Simulation summary

Si2H6* dissociation into SiH3SiH2* + H* on the Rh(211) surface at an acac coverage of 1.7 nm⁻², 1.78 nm² cell, acac: acetylacetonate by rev-vdW-DF2 (remark: this method missed its lab check on clean surfaces' barriers; it may split as it lands; only an estimate, as no saddle converged) → activation energy from the adsorbed reactant 1.84 eV
amorphous indium zinc oxide with an atomic In:Zn ratio of 1:2, Zn atom (bonded to 4 O at 1.89 to 2.03 Å) (the higher in coupling of 2 such), defect-free, quenched sample 7 by LAK on r2SCAN geometries (remark: such values missed their lab check; a learned potential made the glass; the sign means little, as η is near 1) → zinc-67 quadrupolar coupling C_Q 17.2 MHz
Si3N4/Si(001) stack, N vacancy with added H (charge 0; 0.3 Å into the amorphous Si3N4 from the interface; nearest its centre are H at 0.0 Å, Si at 1.5 Å and Si at 2.4 Å) in a stack by PBEsol on HSE06 geometries (remark: atoms' shifts narrowly missed their lab check; one small model of the interface; atoms move off their sites) → Si 2p ΔBE due to the defect (initial state, single atom, r = 1.5 Å from the defect centre) -0.53 eV, Si 2p ΔBE due to the defect (initial state, single atom, r = 2.4 Å from the defect centre) -0.06 eV, N 1s ΔBE due to the defect (initial state, single atom, r = 2.5 Å from the defect centre) -0.05 eV, Si 2p ΔBE due to the defect (initial state, single atom, r = 2.5 Å from the defect centre) 0.10 eV, defect-induced ΔEB(N 1s) (initial state, one atom 2.6 Å from the defect center, lower of 2 distinct values there) -0.04 eV, defect-induced ΔEB(N 1s) (initial state, one atom 2.6 Å from the defect center, higher of 2 distinct values there) 0.03 eV
diamond (C), W(C), charge 0, spin 1, about Td symmetry, nucleus: W with 12 C at 1.86 to 2.59 Å, part of the defect and with the most spin by HSE (remark: transition-metal guests' couplings missed their lab check; the orbital term is left out, and may be large; the isotropic part lacks core polarization; in a test radical the isotropic part was over 25% off the all-electron value) → ¹⁸³W anisotropic HFCC (A∥ − A_iso)/2 0.00 MHz
baddeleyite (ZrO2), Li(Zr), charge -2, spin 1/2, about C1 symmetry, nucleus: Zr with 7 O at 2.05 to 2.25 Å, 2.23 Å from the atom with the most spin by r2SCAN on HSE06 geometries (remark: this charge is never the stable one; the isotropic part lacks core polarization; in a test radical the isotropic part was over 25% off the all-electron value) → ⁹¹Zr dipolar hyperfine term T (A∥ = a_iso + 2T) 0.54 MHz
Al7BN8 [Cm], Pt on Al's site, an ordered alloy, on the 4b site with 4 N neighbours at a mean 1.90 Å by r2SCAN with HSE06 band edges (remark: spin-orbit coupling matters here, and is left out; less sure for a partly filled d or f shell; the host's gap may be too narrow) → E(-2/-1) - E_VBM 3.29 eV, E_CBM - E(-2/-1) 1.80 eV
aqueous species Ru(C2O4)2(H2O)2²⁻, octahedral, singlet, ligand bound by 4 carboxyl O; ligand, in any protonation state: oxalate by ωB97M-V/SMD//B3LYP-D4 with no outer waters → HOMO energy -7.246 eV, LUMO energy (may be a diffuse state) 0.797 eV, Gibbs energy of solvation in a continuum solvent -889.8 kJ/mol, dipole moment about the center of mass 21.56 D
cubic W [Im-3m, No. 229], magnesium atoms randomly occupying tungsten lattice sites, 12.0 per 100 lattice sites, atoms at rest, averaged over directions by LDA + Kubo-Greenwood on PBEsol geometries (remark: spin-orbit coupling, which is left out, would probably raise it) → ρ_res 77.3 micro-ohm cm, residual electrical resistivity normalized by defect concentration 6.4 μΩ cm per % of sites